Calculations on PdSr2Ge2 [#12] with r2SCAN yield a mean Bader charge (Sr) of 1.36 e, a mean Bader charge (Pd) of -0.92 e and a mean Bader charge (Ge) of -0.91 e. With r2SCAN, we obtain for AlZn3La6 [#11] an electrons per atom (filled shells, Al 3p) of 2.0 and a band centre from the Fermi level (filled shells, Al 3p) of -1.28 eV.